Computed values

Compound; Symmetry; System; Functional; Remark; Surface formation energy [J/m²]
(100)-oriented tetragonal Lu₂O₆S₇Th₂Zn₆ surface; P4̄m2; -; r2SCAN; -; 0.8
(101)-oriented tetragonal AlCaMgN₄P surface; I4̄; -; r2SCAN; may be polar; 2.0
GdIn23As8Se24; Cm; (001) surface; r2SCAN+rVV10; may be polar; 0.5
(101̄0)-oriented hexagonal CeO₄Th surface; P6₃mc; -; r2SCAN+rVV10; -; 1.9
(011̄1)-oriented trigonal Au₄IrPd₁₁Sb₃Sn₁₃ surface; P3m1; -; LDA; -; 1.1
(010)-oriented orthorhombic BeP₂Si surface; Pna2₁; -; r2SCAN+rVV10; -; 1.2
(100)-oriented triclinic Li₂Mo₃Se₄ surface; P1̄; -; r2SCAN; may be polar; 0.6
(301̄)-oriented monoclinic Gd₄O₄Se₃V surface; P2/m; -; r2SCAN; -; 0.7
(101)-oriented tetragonal AlBCdS₄ surface; I4̄; -; r2SCAN+rVV10; may be polar; 0.6
(111)-oriented B2 RhSc surface; Pm3̄m; -; r2SCAN; -; 2.0
(101̄4)-oriented rhombohedral Ag₃NaO₁₂Ta₄ surface; R3c; -; r2SCAN; -; 1.1
(0001)-oriented rhombohedral CuPt₂Sn₄ surface; R3̄m; -; r2SCAN; -; 0.7
(101)-oriented monoclinic As₂P₂S₇ surface; P2₁/c; -; r2SCAN+rVV10; -; 0.2
(011̄3)-oriented trigonal Al₂Cr₄O₉ surface; P3̄c1; -; r2SCAN; -; 2.0
(114)-oriented tetragonal GeRu₄SnTa₂ surface; I4₁/amd; -; r2SCAN; -; 1.9
(100)-oriented monoclinic B₇F₆₄GdSb₈ surface; Pm; -; r2SCAN+rVV10; -; 0.1